Formula	Space group	Functional	Electronic mean free path ℓ at room temperature calculated with r²SCAN [nm]
cubic sodium rhodium hydride (NaRhH3)	Pm-3m, no. 221	phonons alone in r2SCAN, at 300 K	114.4